Computed values

r2SCAN and r2SCAN+rVV10 predicts that Cu2MoSe4 (I-42m) has a static dielectric constant of 8.6. r2SCAN+U and HSE06 predicts that monoclinic Ag₅F₁₂Ni₂ (No. 12) has a static dielectric constant of 8.6. r2SCAN and r2SCAN+rVV10 gives orthorhombic F₃OTa (No. 63) a static dielectric constant of 21.2. r2SCAN gives orthorhombic GeLi₂O₃ (No. 36) a static dielectric constant of 6.4. In the lab, GeLi2O3 (Cmc21) shows a static permittivity of 9.5. r2SCAN and r2SCAN+rVV10 gives SrCaTe2 (R-3m) a static dielectric constant of 10.7. r2SCAN gives hexagonal BaGeO₆Te (No. 188) a static dielectric constant of 9.0. r2SCAN gives orthorhombic F₅GaMg (No. 20) a static dielectric constant of 6.1. r2SCAN gives Ag2ZnF4 (Pbam) a static dielectric constant of 9.8. r2SCAN gives triclinic O₁₁Sr₆Ta₂ (No. 1) a static dielectric constant of 15.0. Experimentally, O11Sr6Ta2 (phase not stated) has a static permittivity of 14.3. r2SCAN and HSE06 predicts that trigonal CrLaO₆Pt (No. 163) has a static dielectric constant of 28.2. r2SCAN and r2SCAN+rVV10 gives orthorhombic AlBa₂S₅Sc (No. 36) a static dielectric constant of 12.2. r2SCAN gives BiGa2S4 (P4/nnc) a static dielectric constant of 14.6. r2SCAN predicts that SrHfSiO5 (C2/c) has a static dielectric constant of 22.6. r2SCAN gives orthorhombic Ag₂GeO₃ (No. 19) a static dielectric constant of 9.6. r2SCAN+U and HSE06 gives orthorhombic Ni₂O₄Pd (No. 65) a static dielectric constant of 10.0. r2SCAN and r2SCAN+rVV10 gives monoclinic CaSe₂Te₂Y₂ (No. 10) a static dielectric constant of 13.8.